Calculations on Ca2MgPbGe2 (space group I-4) with r2SCAN+SOC (remark: doubtful: it includes the strain energy of another functional's geometry) yield an E − E(P-4m2 order, 100% unlike pairs) of 56.67 meV per atom.